crystal  space group  case  lab value  functional  result
Mo₄S₃Te₅  #8  -3.6% [010] uniaxial strain  -  r2SCAN+rVV10  lattice constant a 28.45 Å; lattice constant b 3.276 Å; lattice constant c 5.916 Å; density 6.847 g/cm³; mean distance to the nearest neighbour 2.527 Å; shortest distance from Te to its first shell of neighbours 2.685 Å
WTe2  -  sheet  -  DFT-PBEsol  lattice constant a 3.437 Å; lattice constant b 6.247 Å; mean distance to the nearest neighbour 2.733 Å; height between the outermost atoms 4.167 Å; shortest distance from W to its first shell of neighbours 2.696 Å; longest distance from W to its first shell of neighbours 2.822 Å
MnSe  Cmc21  -  MnSe (cubic, Fm-3m): density 5.35 g/cm³  DFT-PBEsol  lattice constant a 4.062 Å; lattice constant b 6.834 Å; lattice constant c 6.681 Å; density 4.797 g/cm³; mean distance to the nearest neighbour 2.461 Å
TaWTi₆C₈  #10  -1.5% [010] uniaxial strain  -  DFT-PBEsol  lattice constant a 5.308 Å; lattice constant b 3.008 Å; lattice constant c 10.18 Å; density 7.767 g/cm³; mean distance to the nearest neighbour 2.143 Å; shortest distance from C to its first shell of neighbours 2.130 Å